TaVPt6 in No. 123 by N12 => mean density of states in a window of roughly ±0.4 eV centred on E_F 0.796 states/eV per atom, degree of spin polarisation around E_F 64.26 %, maximum local spin moment 1.784 μB
Sr2MnFeO6 in No. 123, neutral manganese-on-iron antisite, 40-atom cell by r2SCAN meta-GGA (remark: doubtful) => mean density of states in a window of roughly ±0.4 eV centred on E_F 0.165 states/eV per atom
Cd3Zn2Se2Te3 in Cm, Au substituting for Cd (next to 4 Se), 1 in 9 by PET-OMat-S+D3(BJ) (machine-learned potential) => substitutional energy 1.7 eV
ScZr4N5 in No. 87 by GGA-PBEsol => formation energy from the elements -2.0 eV per atom
Ca2SnTe3 (11-20) in No. 164, 6.7 Å film by TASK => ionization energy 3.8 eV
Tl3AsSe3 in R3m by HSE06@PBE => calculated E_g (direct) 1.195 eV [measured: band gap = 1.3 eV]
PbSn2SSe2 in I4/mmm, neutral S vacancy, 30-atom cell by SCAN+rVV10 => calculated energy of the lowest unoccupied state relative to the highest occupied state 0.183 eV
MgCd2HgTe4 (11-20) in No. 156, 9.2 Å film by GGA-PBEsol => surface energy γ 0.2 J/m²
Sc2Ga2Al in No. 127, neutral gallium vacancy, 30-atom cell, from the pure elements by r2SCAN+SOC (remark: doubtful: it includes the strain energy of another functional's geometry) => energy of formation 1.8 eV
CdS (11-20) in No. 160, 8.2 Å film by DFT-LDA => ionization energy 6.3 eV [measured: CdS (P63mc): ionisation energy = 7.21 eV]
Mg3Au4Zn (1 1 0) in No. 123, 9.2 Å film by r2SCAN+SOC (remark: doubtful: it includes the strain energy of another functional's geometry) => surface energy γ 0.9 J/m²
Ba2PtCu in R3m by HSE06 hybrid DFT => mean density of states in a window of roughly ±0.2 eV centred on E_F 0.710 states/eV per atom
SrSnO3 in No. 74, substitutional rubidium impurity at the strontium site, 1 in 6 by r2SCAN meta-GGA => calculated largest gap near E_F 2.386 eV, calculated energy of the lowest unoccupied state relative to the highest occupied state 0.000 eV [measured: undoped SrSnO3 (orthorhombic perovskite, Pnma): band gap = 4.27 eV (indirect)]
α-Li3Sb, under +2.4% of biaxial strain in the (0001) plane by GGA-PBEsol => unit-cell parameter a 4.754 Å, lattice parameter c 8.251 Å [measured: unstrained Li3Sb (Na3As type, P63/mmc): a = 4.71 Å (high-temperature phase)]
Ru3Pt2Ni in Cm, (010) surface, 8.1 Å film by GGA-PBEsol => workfunction 4.9 eV
Zr2NbIn in No. 123 by PET-OMAD-S (machine-learned potential) => arithmetic mean of the Voigt and Reuss shear moduli 27.39 GPa, E_Hill 75.43 GPa, elastic stiffness c11 122.7 GPa, elastic stiffness c12 105.3 GPa, elastic stiffness c13 89.65 GPa, elastic stiffness c33 112.3 GPa
ZrTe5 in No. 63, substitutional bismuth impurity at the zirconium site, 1 in 6 by MACE-MPA-0+D3(BJ) (machine-learned potential) => substitutional energy 3.5 eV
orthorhombic SrGe2, neutral germanium vacancy (site 3 of 3), 24-atom cell, Ge-rich by DFT-LDA (remark: doubtful: it includes the strain energy of another functional's geometry) => energy of formation 1.4 eV
YAuSi (11-20) in No. 186, 4.3 Å film by HSE06 hybrid DFT => calculated E_g (direct) 0.906 eV
CrFeSi in F-43m, (110) surface, 5.6 Å film by MS2 (remark: doubtful) => workfunction 4.7 eV
Y5HfN6 in No. 12, neutral yttrium vacancy (site 1 of 3), 36-atom cell by r2SCAN meta-GGA => mean density of states in a window of roughly ±0.4 eV centred on E_F 0.014 states/eV per atom
AgTlSnF6 in No. 149, neutral thallium interstitial, 27-atom cell by r2SCAN meta-GGA => M_tot per cell 0.999 μB, maximum local spin moment 0.200 μB
LaCu2GaSn in P4/nmm, (100) surface, 6.6 Å film by r2SCAN+SOC => mean density of states in a window of roughly ±0.2 eV centred on E_F 0.792 states/eV per atom
Ti3FeRh2 (1 1 0) in No. 123, 8.2 Å film by HSE06 hybrid DFT (remark: doubtful: it includes the strain energy of another functional's geometry) => surface energy γ 2.4 J/m²
Ti4VO8 in No. 12, neutral titanium vacancy (site 1 of 3), 26-atom cell by r2SCAN meta-GGA (remark: doubtful) => M_tot per cell 3.961 μB
InBiSe2 (10-10) in No. 166, 8.5 Å film by GGA-PBEsol => surface energy γ 0.4 J/m²
La4SbSe3 in I4/mmm by r2SCAN meta-GGA => unit-cell parameter a 6.238 Å, lattice parameter c 12.45 Å
HfPt6Ga in P4/mmm, neutral N interstitial, 32-atom cell, from the pure elements by PET-MAD-S 1.6 (machine-learned potential) => energy of formation 2.2 eV
Ti2WAl (1 1 0) in No. 225, 8.9 Å film by HSE06 hybrid DFT => workfunction 4.6 eV
CaIn2SnTe4 in No. 10 by MGGAC => mean density of states in a window of roughly ±0.4 eV centred on E_F 0.398 states/eV per atom
ScInS2 (11-20) in No. 166, 3.7 Å film by r2SCAN meta-GGA => ionization energy 5.7 eV
W3MoSe4Te4 in P-6m2 by r2SCAN+rVV10 => unit-cell parameter a 3.417 Å, lattice parameter c 27.38 Å